First-principles data

Calculations on O2 Sb2 Se3 Sr2 [C2/m, no. 12] with r²SCAN yield a ΔH_f of -1.70 eV per atom.

With optPBE-vdW, we obtain for Co1 Ga1 Mn4 [C2/m, no. 12] (remark: doubtful: it includes the strain energy of another functional's geometry) a ΔH_f of -0.05 eV per atom.

With HSE, we obtain for Ru2 Ta3 [R-3m, no. 166] (remark: doubtful: it includes the strain energy of another functional's geometry) a ΔH_f of 0.09 eV per atom.

With HSE, we obtain for Ag1 Pt3 Si6 [R-3m, no. 166] (remark: doubtful: it includes the strain energy of another functional's geometry) a ΔH_f of -0.41 eV per atom.

Calculations on Au1 Cu1 Pd1 Sn1 [Ama2, no. 40] with PET-OMAD-S (machine-learned potential) yield a ΔH_f of -0.22 eV per atom.

With LAK, we obtain for Cs1 Na2 O1 Se3 Ta1 [Cm, no. 8] (remark: doubtful: it includes the strain energy of another functional's geometry) a ΔH_f of -1.60 eV per atom.

Calculations on C2 Se1 Te1 Zr4 [P-6m2, no. 187] with HSE yield a ΔH_f of -1.25 eV per atom.

Calculations on BaSrRhPb [R3m] with r2SCAN-L (remark: doubtful: it includes the strain energy of another functional's geometry) yield a ΔH_f of -0.34 eV per atom.

Calculations on AlB6P7 [R3] with r²SCAN yield a ΔH_f of -0.40 eV per atom.

With GAM, we obtain for Cd2 Mg1 Se4 Zn1 [P-42m, no. 111] a ΔH_f of -0.60 eV per atom.

Calculations on Ag1 La2 Ni2 [Cmmm, no. 65] with r2SCAN-L (remark: doubtful: it includes the strain energy of another functional's geometry) yield a ΔH_f of -0.32 eV per atom.

Calculations on V4Si2CN [P-3m1] with r2SCAN+D3(BJ)-ATM yield a ΔH_f of -0.74 eV per atom.

With GGA-PBEsol, we obtain for Fe1 Ir4 La2 Sn3 [P-4m2, no. 115] a ΔH_f of -0.45 eV per atom.

Calculations on Ag1 Al1 La4 Zn2 [C2/m, no. 12] (C2/m-type ordering) with HSE (remark: doubtful: it includes the strain energy of another functional's geometry) yield a ΔH_f of -0.33 eV per atom.

Calculations on Co1 Mn3 Sn4 Y2 [P-4m2, no. 115] with PET-OMat-S (machine-learned potential) yield a ΔH_f of -0.19 eV per atom.

With r2SCAN+SOC, we obtain for Au6 In2 Sn1 [C2/m, no. 12] a ΔH_f of -0.12 eV per atom.

Calculations on Mn1 P1 Se4 [C2/m, no. 12] with BEEF-vdW (remark: doubtful: it includes the strain energy of another functional's geometry) yield a ΔH_f of -0.22 eV per atom.

Calculations on S2 Se3 Te3 V4 [Pm, no. 6] with r2SCAN+rVV10 yield a ΔH_f of -0.74 eV per atom.

Calculations on Mo1 Ni2 Ta1 Ti2 [P4mm, no. 99] with GGA-PBEsol yield a ΔH_f of -0.25 eV per atom.

With HSE, we obtain for Ac2 Bi1 Li4 Rb2 Sb3 [Cm, no. 8] a ΔH_f of -0.91 eV per atom.

With HSE, we obtain for Ir8 Mo1 [I4/mmm, no. 139] (remark: doubtful: it includes the strain energy of another functional's geometry) a ΔH_f of -0.18 eV per atom.

Calculations on MgRh5P [P4/mmm] with LAK (remark: doubtful: it includes the strain energy of another functional's geometry) yield a ΔH_f of -0.41 eV per atom.

With LDA, we obtain for Nb2 Ta3 Ti4 [P-3m1, no. 164] (remark: doubtful: it includes the strain energy of another functional's geometry) a ΔH_f of 0.06 eV per atom.

Calculations on C1 Hf3 N3 Nb1 [Amm2, no. 38] with LDA (remark: doubtful: it includes the strain energy of another functional's geometry) yield a ΔH_f of -1.75 eV per atom.

With optPBE-vdW, we obtain for Cu2 Ge1 Mg1 Te4 [Amm2, no. 38] (remark: doubtful: it includes the strain energy of another functional's geometry) a ΔH_f of -0.23 eV per atom.

Calculations on Au1 F6 Ru1 [P-31c, no. 163] with SevenNet-0 (machine-learned potential) yield a ΔH_f of -1.36 eV per atom.

Calculations on Cd1 Mo1 N2 [P63mc, no. 186] with vdW-DF3-opt1 yield a ΔH_f of -0.29 eV per atom.

With r²SCAN, we obtain for Al3 Co1 Si2 Y3 [P-62m, no. 189] a ΔH_f of -0.74 eV per atom.

Calculations on Cr7 Ni1 [Im-3m, no. 229] with PET-OMat-S (machine-learned potential) yield a ΔH_f of 0.09 eV per atom.

With OFR2, we obtain for Au1 Fe1 [R-3m, no. 166] (ferromagnetic) a ΔH_f of 0.27 eV per atom.

Calculations on S1 Ti3 [P6322, no. 182] with mBEEF yield a ΔH_f of -0.61 eV per atom.

Calculations on Cd3SnSSe3 [Cm] with TM (remark: doubtful: it includes the strain energy of another functional's geometry) yield a ΔH_f of -0.52 eV per atom.